Calculated properties

a bilayer of WSiGeN4 (N-Ge-N-W-N-Si-N from the bottom) on WSiGeN4 (N-Si-N-W-N-Ge-N from the bottom) midway between AbBcBbA BcCaCcB and AbBcBbA CaAbAaC stacking (stacking sequence read from the bottom up, capital letters denote anions) was studied in LDA (remark: not checked against measurements), where its stacking energy relative to AbBcBbA BcCaCcB equals 11.82 meV per unit cell and its vdW gap d_vdW (atomic plane to atomic plane) equals 2.982 Å. a parallel bilayer of MoGe2N4 with its upper layer shifted 5/12 of the cell's long diagonal from AbBcBbA AbBcBbA stacking (sites lettered from the bottom, anions in capitals, AbBcBbA BcCaCcB is at 1/3) was studied in r2SCAN+rVV10 (remark: not checked against measurements), where its stacking energy relative to AbBcBbA BcCaCcB equals 9.67 meV per unit cell, its vdW gap d_vdW (atomic plane to atomic plane) equals 2.890 Å and its electrostatic potential jump from the vacuum below to the vacuum above equals 81.2 mV. Within LDA, a bilayer of MoSiGeN4 (N-Ge-N-Mo-N-Si-N from the bottom) on WSi2N4 in AbBcBbA AbBcBbA stacking (site order bottom to top, uppercase = anion, coherently strained layers) (remark: not checked against measurements) is found to have a stacking energy relative to AbBcBbA BcCaCcB of 46.84 meV per unit cell, a vdW gap d_vdW (atomic plane to atomic plane) of 3.571 Å and an electrostatic potential jump from the vacuum below to the vacuum above of 549.0 mV.